According to DFT (PBEsol), TiNb$_{2}$ (space group Cmcm) has an atomic volume of 17.1 Å^3/atom.
According to r2SCAN meta-GGA, a RbLuSe$_{2}$(10$\bar{1}$7) slab (space group R$\bar{3}$m) has a surface energy per unit area of 0.41 J/m2.
According to HSE06 hybrid DFT, Ca2Ga2GeO7 (space group P21) has a formation energy of -2.35 eV/atom.
At the DD-r²SCANH with spin-orbit coupling level, PbTeO$_{3}$ (space group P4$_{1}$) shows a computed electronic band gap of 4.17 eV.